First-principles data

Compound, System, Method, Remark, Result
"partially F-substituted Si(100)-(2×1):Br (one Br per dimer atom, 3.4 Br nm⁻² exchanged for F)", "reaction Br(surface) + HF(g) → F(surface) + HBr(g), simulation cell with a 1.18 nm² cross-section parallel to the surface", RPBE//r²SCAN+rVV10, r2SCAN+rVV10 missed its lab check on metals, "average ΔE of reaction over the coverage range from zero to the present coverage -0.33 eV; incremental reaction energy, averaged from 1.7 per nm² up to this coverage -0.29 eV"
"Rh(100) surface carrying 20.9 adsorbed fluorine atoms per nm², with no termination before adsorption", "reaction HF(g) → F(surface) + 1/2 H2(g), simulation cell with a 1.15 nm² cross-section parallel to the surface", RPBE//r²SCAN+rVV10, "r2SCAN+rVV10 missed its lab check; a rebuilt layer, which a real surface needn't reach; its electronic state is in doubt; r2SCAN+rVV10's magnetism here may be an artefact", average ΔE of reaction over the coverage range from zero to the present coverage 0.74 eV